Simulation summary

When the reaction SiCl2(g) + H* → SiHCl2* (insertion in a surface bond) at a surface Si atom on H-terminated Si(001)-(2×1) under +1.5% biaxial strain (cell cross-section 2.44 nm² parallel to the surface) is calculated with r2SCAN+rVV10, the Si-Si distance at the transition state (a bond that the reaction forms) is 2.34 Å, the Si-H distance at the transition state (a bond that the reaction forms) is 1.64 Å, the Si-H distance at the transition state (a bond that the reaction breaks) is 1.92 Å and the lower bound on the transition state's imaginary frequency is 429 cm-1.
We ran r2SCAN+rVV10 on the reaction SiH4(g) → SiH3* + H* (dissociative adsorption) at the two atoms of one dimer (bare Si and bare Si) on clean Si(001)-(2×1) with one C substituted at the closest like top-layer site that is not bonded to the reaction site (cell cross-section 2.36 nm² parallel to the surface) and found that its Si-Si distance at the transition state (a bond that the reaction forms) is 2.83 Å, its H-Si distance at the transition state (a bond that the reaction forms) is 1.61 Å, its Si-H distance at the transition state (a bond that the reaction breaks) is 1.70 Å and its lower bound on the transition state's imaginary frequency is 155 cm-1.
When the reaction SiH2Cl2(g) → SiHCl2* + H* (dissociative adsorption) at the two atoms of one dimer (bare Si and bare Si) on clean Si0.5Ge0.5(001) 2x1 (cell cross-section 2.46 nm² parallel to the surface) is calculated with r2SCAN+rVV10 (remark: one random arrangement of the alloy), the Si-Si distance at the transition state (a bond that the reaction forms) is 2.86 Å, the H-Si distance at the transition state (a bond that the reaction forms) is 1.67 Å, the Si-H distance at the transition state (a bond that the reaction breaks) is 1.61 Å and the lower bound on the transition state's imaginary frequency is 84 cm-1.
We ran r2SCAN+rVV10 on the reaction SiH2Cl2(g) → SiHCl2* + H* (dissociative adsorption) at the two atoms of one dimer (bare Si and bare Si) on clean 2×1-reconstructed Si(001) surface with one P impurity just beneath the reaction site (cell cross-section 2.36 nm² parallel to the surface) and found that its Si-Si distance at the transition state (a bond that the reaction forms) is 2.88 Å, its H-Si distance at the transition state (a bond that the reaction forms) is 1.66 Å, its Si-H distance at the transition state (a bond that the reaction breaks) is 1.64 Å and its lower bound on the transition state's imaginary frequency is 99 cm-1.
When the reaction Si2H6(g) → Si2H5* + H* (dissociative adsorption) at the two atoms of one dimer (bare Si and bare Si) on clean 2×1-reconstructed Si(001) surface with one Ga impurity just beneath the reaction site (cell cross-section 2.36 nm² parallel to the surface) is calculated with r2SCAN+rVV10, the Si-Si distance at the transition state (a bond that the reaction forms) is 2.90 Å, the H-Si distance at the transition state (a bond that the reaction forms) is 1.61 Å, the Si-H distance at the transition state (a bond that the reaction breaks) is 1.69 Å and the lower bound on the transition state's imaginary frequency is 134 cm-1.
We ran r2SCAN+rVV10 on the reaction SiCl2(g) + Cl* → SiCl3* (insertion in a surface bond) at a surface Si atom on Cl-covered Si0.75Ge0.25(001)-(2×1) under −1.0% epitaxial strain, commensurate with Si (cell cross-section 2.36 nm² parallel to the surface) (remark: one random arrangement of the alloy) and found that its Si-Si distance at the transition state (a bond that the reaction forms) is 2.74 Å, its Si-Cl distance at the transition state (a bond that the reaction forms) is 2.51 Å, its Si-Cl distance at the transition state (a bond that the reaction breaks) is 2.20 Å and its lower bound on the transition state's imaginary frequency is 78 cm-1.